According to HSE06, LuAlH6 in No. 166 (remark: doubtful: it includes the strain energy of another functional's geometry) has an E_f of -0.27 eV per atom.
According to r2SCAN, TaW4MoAs6 in No. 156 has an E_f of 0.41 eV per atom.
At the r2SCAN level, NbCo2Ag in Pm-3m shows an E_f of 0.25 eV per atom.
According to HSE06+D3(BJ), C10H6As4O4 in No. 69 (remark: doubtful: it includes the strain energy of another functional's geometry) has an E_f of -0.06 eV per atom.
At the BEEF-vdW level, Ba6Bi3O2 in No. 139 shows an E_f of -1.58 eV per atom.
At the PET-OMat-S (machine-learned potential) level, CdHgSi2P4 in No. 82 shows an E_f of -0.14 eV per atom.
According to MACE-MPA-0 (machine-learned potential), BaCa3Ni6Cu2 in No. 160 has an E_f of -0.08 eV per atom.
At the r2SCAN level, Co4RuNi in P-6m2 shows an E_f of 0.09 eV per atom.
According to MACE-MPA-0 (machine-learned potential), CaGe4O4 in No. 141 has an E_f of -0.96 eV per atom.
According to PBEsol+D3, AgBiTe2 in No. 122 has an E_f of 0.09 eV per atom.
According to HSE06, Pt3ZnSb2 in No. 63 has an E_f of -0.57 eV per atom.
According to HSE06, Mg2LuTaO6 in No. 146 has an E_f of -3.14 eV per atom.